Formula, Case, Functional, Remark, Intensity-weighted average harmonic wavenumber [cm^-1], Harmonic band position after H → D exchange [cm^-1]
α-cristobalite SiO2(101) with a single-silanol density of 4.9 nm⁻², "band of the rock of CH3 bonded to Si (the highest in wavenumber of 3 such; 3 modes per cell) at the reacting site before the step O-SiMe3* + WF6 → O-WF5* + SiMe3F (earlier: SiMe3(NMe2) binds at O-H and loses NMe2 as HNMe2), 1.6 nm² cell", r2SCAN+rVV10, such values missed their lab check in r2SCAN+rVV10, 857, 752